Simulation summary

dissociation of adsorbed CH3CH2I into CH2CH2I* and H* on Ru(0001) bearing 1.3 1,5-cyclooctadiene per nm², 1.59 nm² cell, cod: 1,5-cyclooctadiene
functional: RPBE//rev-vdW-DF2
remark: the saddle is mainly another motion than the bond's breaking; a reactant or product has no intact minimum; further bonds break past the saddle
activation barrier from the adsorbed reactant: 0.14 eV

the reaction Mo((CH3)3CN)2(N(CH3)2)2* → Mo(CH3C(CH2)(CH3)N)((CH3)3CN)(N(CH3)2)2* + H* on Mo(321) precovered with 1.8 (CH3)3CN per nm², 1.67 nm² cell
functional: r2SCAN+rVV10//rev-vdW-DF2
remark: the same calculation in rev-vdW-DF2 missed its lab check on clean surfaces' barriers; it may split as it lands
activation barrier from the adsorbed reactant: 0.36 eV